Simulation summary

When Fe9 S6 Se2 in I4/mmm is calculated with DFT (PBEsol) (remark: doubtful: the cell and its end members may not have kept one structure), the ΔE_mix vs. Fm-3m Fe9Se8 and Fm-3m Fe9S8 is -0.534 meV atom⁻¹.